Calculated properties

Formula  Space group  System  Theory  Remark  Result
NbPd2  I4/mmm  -  vdW-DF  -  E_f -0.35 eV per atom
Ca1 F6 K2 Na1  Fm-3m, cubic  under 6 GPa  DFT (PBEsol)  -  D(E) averaged from about 0.2 eV below to about 0.2 eV above EF 1.789 states/eV per atom
ordered In0.75Al0.25Sb0.75As0.25  Pmm2, orthorhombic  -  hybrid DFT (HSE06)  -  theoretical minimum direct band gap 0.532 eV; direction-averaged hole mass mh (harmonic mean) 0.086 m_0; isotropic shear modulus μ (Hill approximation) 26.85 GPa; VRH Young's modulus 68.36 GPa; VRH Poisson's ratio 0.273; Vickers hardness (empirical model) 4.055 GPa
Ga1 Hf1 Ta1  Fmmm, orthorhombic  -  DFT (PBEsol)  -  min. optical phonon freq. at Γ (imag. as negative) 84.02 1/cm; electron-phonon coupling strength λ 0.241; electron mean free path at 300 K 8.980 nm
As5 In6 Sb1  P3m1, trigonal  -  PET-MAD-S 1.6 (machine-learned potential)  -  isotropic shear modulus μ (Hill approximation) 25.17 GPa; VRH Young's modulus 65.36 GPa; c11 89.32 GPa; c12 39.42 GPa; c13 30.83 GPa; c33 105.6 GPa
C3 Mg2 N6 Zn1  C2/m, monoclinic  -  DFT (r2SCAN)  -  average electronic part of the relative permittivity 3.601; directionally averaged long-wavelength refractive index 1.898
SrBa2PbTeSe3  Pm  -  vdW-DF3-opt1  -  E_f -1.64 eV per atom
ordered AgBSe0.5Te1.5  C2, monoclinic  (001) plane strained biaxially by +1.5%  DFT (PBEsol)  without LO-TO splitting  maximum zone-center phonon frequency (no LO-TO splitting) 543 1/cm